Simulation summary

DFT-r2SCAN run on W2Mn4BeB2 in No. 140 finished: magnetic moment = 0.00 μB/atom